tetragonal Co2Ge (P4/nmm, tetragonal) was studied in HSE06, where its calculated band gap equals 0.0 eV. Experimentally, Co2Ge (hexagonal, P63/mmc) has a band gap of 0 eV (metallic, no gap).
the tetragonal Rb2SrSnTe4 (001) surface (I-42m, tetragonal) (thickness t = 11.9 Å) was studied in HSE06, where its calculated band gap equals 1.6 eV.
Within PBEsol, cubic LuAlH6 (Fm-3m, cubic) is found to have a shear modulus (Hill average) of 24.69 GPa, a Young's modulus (Hill average) of 63.31 GPa, an elastic constant C11 of 126.8 GPa, an elastic constant C12 of 9.20 GPa, an elastic constant C44 of 12.56 GPa and a highest zone-centre vibration of the computed cell of 1990 cm⁻¹.
Cd on the Tl site (CdTl) in orthorhombic Li2Tl (Cmcm, orthorhombic) (1 out of 12) was studied in PBEsol, where its density of states within about 0.4 eV of the Fermi level equals 0.293 states/eV per atom.